hydroxylated (101) face of α-cristobalite SiO2 with 4.9 OH nm⁻² present as single silanols, band of the O-H stretch of OH bonded to Ru and Si (one mode per cell) at the reacting site after the step O-Ru(C5H5)* + HCOOH → O-Ru(O2CH)* + CpH (earlier: RuCp2 binds at O-H and loses Cp as CpH), 1.6 nm² cell
functional: PBEsol
remark: not checked against measurements; the product may have lower forms
IR intensity per cell with the field normal to the surface: 29 km/mol